{"compound": "W₂Ba₃O₉", "space_group": "R3̄c", "method": "BEEF-vdW", "remark": "doubtful: it includes the strain energy of another functional's geometry", "formation energy [eV atom⁻¹]": -2.74}
{"compound": "Ge4Sn4Se3STe4", "space_group": "Pm", "method": "PBEsol", "formation energy [eV atom⁻¹]": -0.26}
{"compound": "Al₂ScCu₃SiSe₈", "space_group": "P4̄", "method": "r2SCAN", "formation energy [eV atom⁻¹]": -0.80}
{"compound": "lithium metatitanate", "space_group": "C2/c", "method": "vdW-DF-cx", "formation energy [eV atom⁻¹]": -2.94, "lab value": "Li2TiO3 (A): formation enthalpy -1670.7 kJ/mol (298 K)"}
{"compound": "Pd₂La₂Ge", "space_group": "P4/mbm", "method": "r²SCAN+D3(BJ)-ATM", "formation energy [eV atom⁻¹]": -0.85}
{"compound": "GaNi₂La₂", "space_group": "Cmmm", "method": "optB88-vdW", "remark": "doubtful: it includes the strain energy of another functional's geometry", "formation energy [eV atom⁻¹]": -0.47}
{"compound": "CoTa₂Hf₂Zr", "space_group": "I4̄m2", "method": "PBEsol", "formation energy [eV atom⁻¹]": -0.01}
{"compound": "AlGaCu₂Pd₂Zr₂", "space_group": "P4̄m2", "method": "r2SCAN", "formation energy [eV atom⁻¹]": -0.59}
{"compound": "SnGeSe₂", "space_group": "P2₁/m", "system": "sheet, 1L nanosheet", "method": "rVV10", "formation energy [eV atom⁻¹]": -0.21}
{"compound": "diindium pentatelluride", "space_group": "C2/m", "system": "sheet, 1L nanosheet", "method": "LDA", "remark": "doubtful: it includes the strain energy of another functional's geometry", "formation energy [eV atom⁻¹]": -0.09}
{"compound": "Sn₃FeCa", "space_group": "I4mm", "method": "MACE-MPA-0 (machine-learned potential)", "formation energy [eV atom⁻¹]": -0.18}
{"compound": "Ag₅Au₆Ge", "space_group": "Immm", "method": "HSE06", "remark": "doubtful: it includes the strain energy of another functional's geometry", "formation energy [eV atom⁻¹]": -0.01}